Computed values

compound  symmetry  system  theory  remark  result  expt.
LaScCu3Ni  P3m1  -  vdW-DF-cx  -  calculated bandgap 0.0 eV  -
Na$_{2}$ZrTeO$_{6}$  R-3, no. 148  Ta dopant on a Zr site, 1 of 4 replaced  r2SCAN+rVV10  -  R at 589 nm 8.516 %; optical constant n at 589 nm 1.823; k at 589 nm 0.045; optical constant n at 193 nm 2.042; k at 193 nm 1.089  -
Bi$_{3}$Sb$_{3}$S$_{2}$Te$_{7}$  P1, no. 1  ultrathin sheet, 1-layer slab  optB86b-vdW  -  electron band mass 0.15 m_e  -
Ba$_{3}$PtO$_{4}$ (barium platinum oxide)  I4/mmm, no. 139  Li dopant on a Pt site, 1 of 4 replaced  PBEsol  -  substitution energy E$_{sub}$ 0.0 eV  -
Ta-Cu-Zn compound TaCu$_{2}$Zn$_{3}$  P4/mmm, no. 123  neutral Cu on the Ta site, 24-atom supercell, elemental reference states  PET-MAD-S 1.6 (machine-learned potential)  -  E$_{form}$ 0.6 eV  -
LiMnCl$_{3}$ (lithium manganese chloride)  R-3, no. 148  -  PBEsol  -  average volume per atom 20 Å³ per atom  -
La3Pd  Cmcm  neutral Pd vacancy, 24-atom cell  optB88-vdW  -  density of states within about 0.4 eV of the Fermi energy 1.323 states/eV per atom  -
ZnIn8  -  (100) film, about 10 Å thick ({110} on the underlying cubic axes), with Hg for the outermost In  r2SCAN  -  calculated bandgap 0.0 eV  -
In$_{2}$Ga$_{2}$P$_{3}$As (010) surface  Cm, no. 8  6.0 Å thin film  HISS  -  calculated minimum vertical band gap 1.984 eV  -
ordered Cd$_{0.8}$Hg$_{0.2}$Se  R3m, no. 160  -  LDA  doubtful: it includes the strain energy of another functional's geometry  enthalpy of formation -0.5 eV atom⁻¹  -
Cr2B  I4/mcm  (101) surface, 8.1 Å film  HSE06  doubtful: it includes the strain energy of another functional's geometry  specific surface energy 3.7 J/m^2  -
Sr$_{3}$PdP$_{4}$ (strontium palladium phosphide)  Immm, no. 71  Ca dopant on a Sr site (8-fold site), 1 of 12 replaced  BEEF-vdW  -  density of states within about 0.4 eV of the Fermi energy 0.288 states/eV per atom  -
double perovskite Sr$_{2}$AlTaO$_{6}$  Fm-3m, no. 225  Pb dopant on a Ta site, 1 of 4 replaced  SevenNet-l3i5 (machine-learned potential)  -  substitution energy E$_{sub}$ 9.4 eV  -
Ta-Co-Ni compound TaCoNi$_{2}$  I-4m2, no. 119  (100)-oriented surface, 3.6 Å thin film  SevenNet-l3i5 (machine-learned potential)  -  specific surface energy 2.1 J/m^2  -
Y$_{2}$ScAlO$_{6}$ (yttrium scandium aluminum oxide)  C2/m, no. 12  Cl dopant on an O site (3-fold site), 1 of 36 replaced  LDA  -  total spin magnetic moment of the cell 1 μB; maximum local spin moment 0.312 μB  -
CaPd3S4  Pm-3n  neutral Ca vacancy, 32-atom cell, from the pure elements  PBEsol  -  E$_{form}$ 6.3 eV  -
L12 MnNi$_{3}$ (311) surface  -  5.3 Å thin film  r2SCAN  -  calculated bandgap 0.0 eV  bulk MnNi3 (ordered fcc, Pm-3m): band gap = 0 eV (metallic, no gap)
Y$_{3}$CuSnS$_{7}$ (yttrium copper tin sulfide)  P6$_{3}$, no. 173  Se dopant on a S site (site 1 of 3), 1 of 14 replaced  r2SCAN+D3(BJ)-ATM  -  calculated largest eigenvalue gap in the neighborhood of the Fermi level 1.895 eV; calculated HOMO-LUMO gap 1.895 eV  -
KFeTi$_{2}$O$_{6}$ (potassium iron titanium oxide)  C2/c, no. 15  S dopant on an O site (site 3 of 3), 1 of 24 replaced  r2SCAN  not the ground state  calculated largest eigenvalue gap in the neighborhood of the Fermi level 1.713 eV; calculated HOMO-LUMO gap 1.713 eV  -
MgHgZn$_{2}$Se$_{4}$ (magnesium mercury zinc selenide)  I-42m, no. 121  Ag dopant on a Zn site, 1 of 8 replaced  HSE06  doubtful: it includes the strain energy of another functional's geometry  substitution energy E$_{sub}$ 2.4 eV  -
YMoN3  P21/m  (110) surface, 6.0 Å film  r2SCAN+rVV10  -  specific surface energy 1.1 J/m^2  -
Sc-Hf-Zr compound ScHfZr$_{2}$  Pnma, no. 62  Ti dopant on a Zr site (site 2 of 2), 1 of 16 replaced  r2SCAN+rVV10+SOC  doubtful: it includes the strain energy of another functional's geometry  substitution energy E$_{sub}$ 0.2 eV  -
SrCuMnSe$_{3}$ (strontium copper manganese selenide)  P2$_{1}$/m, no. 11  (010)-oriented surface, 7.8 Å thin film  PBEsol  -  avg. NN distance r$_{NN}$ 2.465 Å; slab thickness between the outermost nuclei 6.551 Å; smallest interatomic separation 2.328 Å  -
VMo$_{4}$Si$_{3}$ (vanadium molybdenum silicide)  -  thin (101)-oriented layer, thickness ≈ 11 Å, indices referred to the ordered cell, Nb substituted for the outermost Mo  HISS  -  work function φ 3.9 eV  -